α-cristobalite SiO2(101) with 4.9 single silanols per nm², etch step (*O)SiF2(CH3) + HCl(g) → *OH + SiClF2(CH3)(g) (HCl breaking the last Si-O back bond), 1.63 nm² cell by transition-state theory on HSE06-D3(BJ)//r2SCAN+rVV10 with a CCSD(T) cluster correction (remark: r2SCAN+rVV10 missed its lab check on barriers) => log10 of the forward rate per vacant site (s⁻¹) from the gas at a reactant partial pressure of 1 Torr and 25 °C -18.2, log10 of the forward rate per vacant site (s⁻¹) from the gas at a reactant partial pressure of 1 Torr and 250 °C -9.6, log10 of the forward rate per vacant site (s⁻¹) from the gas at a reactant partial pressure of 1 Torr and 600 °C -5.0, log base 10 of the per-second reaction rate constant of the adsorbed species at 25 °C -13.4, log base 10 of the per-second reaction rate constant of the adsorbed species at 250 °C -2.7, log base 10 of the per-second reaction rate constant of the adsorbed species at 600 °C 3.0